[MACE-MPA-0+D3(BJ) (machine-learned potential)] HfSnO4 (hafnium tin oxide) (space group Cmmm, No. 65): energy relative to the P-4m2 structure = -72.26 meV/atom
[revTPSS] AlTaO4 (space group P2/c) (remark: doubtful: it includes the strain energy of another functional's geometry): energy relative to the P-4m2 structure = -191.3 meV/atom
[DFT (PBEsol)] HfZrO4 (hafnium zirconium oxide) (space group Cmmm, No. 65): energy relative to the P-4m2 structure = 34.22 meV/atom
[DFT-LDA] M'-YTaO4 (space group P2/c) (remark: doubtful: it includes the strain energy of another functional's geometry): energy relative to the P-4m2 structure = -191.0 meV/atom